Simulation summary

Pb2NCl in R-3m, at 2 GPa; DFT (PBEsol); DOS within ~0.2 eV of EF 0.128 states/eV per atom
TaTi2C2N in I4mm; DFT (PBEsol); DOS within ~0.2 eV of EF 0.341 states/eV per atom
AuSrSi3 in I4mm, +2.25% (001) biaxial strain; PBE+SOC; DOS within ~0.2 eV of EF 0.292 states/eV per atom
CuPt3 in P-6m2, cell parameters taken from Co3Cu; DFT (PBE); DOS within ~0.2 eV of EF 0.703 states/eV per atom; mean carrier speed at the Fermi energy 6.178 10⁵ m/s
Zn3YC2 in P6/mmm; DFT (PBE); DOS within ~0.2 eV of EF 0.418 states/eV per atom
Ba2CdTeS6 in I4/m; DFT (PBEsol); DOS within ~0.2 eV of EF 0.182 states/eV per atom
NbTaZr2N4 in Pmm2, -1% (001) biaxial strain; r2SCAN+rVV10; DOS within ~0.2 eV of EF 0.302 states/eV per atom
Pt2CoFeB4 in Pm; DFT (PBE) (remark: doubtful: the average over energy may be far from the value at the Fermi level itself, and can even change the other way); DOS within ~0.2 eV of EF 0.235 states/eV per atom
WRuP2Br2 in P-6m2; rev-vdW-DF2; DOS within ~0.2 eV of EF 1.205 states/eV per atom
BAlNSb in R3m, at 4 GPa; DFT-LDA; DOS within ~0.2 eV of EF 0.187 states/eV per atom
W7Na in P-4m2, -1.5% (110) biaxial strain; DFT (PBE); DOS within ~0.2 eV of EF 0.649 states/eV per atom; strain energy Es 6.733 meV per atom; direction-averaged in-plane stress σip (positive for tension) -4.337 GPa
PtCo3Fe4 in P4/mmm, +2% biaxial (100) strain at constant perpendicular cell length; DFT (PBE); DOS within ~0.2 eV of EF 0.995 states/eV per atom; spin polarization near the Fermi level -68.89 %; largest atomic spin magnetic moment 2.866 μB; strain energy Es 11.31 meV per atom; direction-averaged in-plane stress σip (positive for tension) 7.255 GPa
PbGe2C in R3m, +1.6% (11-20) biaxial strain; DFT-LDA; DOS within ~0.2 eV of EF 0.074 states/eV per atom; strain energy Es 5.825 meV per atom; direction-averaged in-plane stress σip (positive for tension) 2.877 GPa
MoN in P6_3/mmc; r2SCAN meta-GGA; DOS within ~0.2 eV of EF 0.354 states/eV per atom
MoW in Cmmm; DFT (PBE); DOS within ~0.2 eV of EF 0.537 states/eV per atom
MgAl2CGe in P3m1, at 3 GPa; BLYP; DOS within ~0.2 eV of EF 0.153 states/eV per atom
InSbPAs in Pmm2; PBE+D3(BJ); DOS within ~0.2 eV of EF 0.290 states/eV per atom
BiGaO2Te in I4mm; r2SCAN meta-GGA; DOS within ~0.2 eV of EF 0.192 states/eV per atom
GaAgSSe in P3m1, cell parameters taken from InGaSSe; PBE+D3(BJ); DOS within ~0.2 eV of EF 0.392 states/eV per atom
CsGaOTe in Pmm2; TPSS; DOS within ~0.2 eV of EF 0.182 states/eV per atom; mean carrier speed at the Fermi energy 9.235 10⁵ m/s
NiPtGeSi in Pmn2_1, +2.4% biaxial (001) strain at constant perpendicular cell length; DFT (PBEsol); DOS within ~0.2 eV of EF 0.280 states/eV per atom; strain energy Es 18.28 meV per atom; direction-averaged in-plane stress σip (positive for tension) 8.243 GPa
V2CN in P4/mmm, -1.6% (110) biaxial strain; DFT (PBE); DOS within ~0.2 eV of EF 0.649 states/eV per atom; mean carrier speed at the Fermi energy 4.595 10⁵ m/s; strain energy Es 10.77 meV per atom; direction-averaged in-plane stress σip (positive for tension) -12.73 GPa
Mo2ZrHfN4 in Pmm2, +2% biaxial (001) strain at constant perpendicular cell length; DFT (PBEsol); DOS within ~0.2 eV of EF 0.326 states/eV per atom; strain energy Es 18.89 meV per atom; direction-averaged in-plane stress σip (positive for tension) 13.80 GPa
CuPbO2 in P4/mmm; DFT (PBE); DOS within ~0.2 eV of EF 0.310 states/eV per atom; mean carrier speed at the Fermi energy 4.949 10⁵ m/s
BiAu2 in P6_3/mmc; r2SCAN meta-GGA; DOS within ~0.2 eV of EF 0.334 states/eV per atom
Hf2P in P-62m, +3% biaxial strain in the (0001) plane, other dimensions held; DFT (PBEsol); DOS within ~0.2 eV of EF 0.850 states/eV per atom; strain energy Es 34.24 meV per atom; direction-averaged in-plane stress σip (positive for tension) 9.476 GPa
PtTiSi2 in P4/mmm, cell parameters taken from TiNiSi2; DFT (PBE); DOS within ~0.2 eV of EF 0.549 states/eV per atom; mean carrier speed at the Fermi energy 4.264 10⁵ m/s; elastic tensor component C11 300.0 GPa; elastic tensor component C12 306.0 GPa; elastic tensor component C13 204.3 GPa; elastic tensor component C33 359.1 GPa
Fe2BiRuO6 in R3; DFT (PBEsol) (remark: doubtful); DOS within ~0.2 eV of EF 0.538 states/eV per atom; spin polarization near the Fermi level -80.92 %; largest atomic spin magnetic moment 3.551 μB
CuNi2Mo in Fm-3m; DFT (PBEsol); DOS within ~0.2 eV of EF 1.049 states/eV per atom; mean carrier speed at the Fermi energy 2.019 10⁵ m/s
LiPbAlP2 in Pmmm; DFT (PBE); DOS within ~0.2 eV of EF 0.386 states/eV per atom
TiCdO3 in Pm-3m, cell parameters taken from CdZrO3; DFT (PBEsol); DOS within ~0.2 eV of EF 0.061 states/eV per atom
ZrWS4 in P-6m2, +2% biaxial strain in the (0001) plane; DFT-LDA (remark: doubtful: the average over energy may be far from the value at the Fermi level itself, and can even change the other way); DOS within ~0.2 eV of EF 0.221 states/eV per atom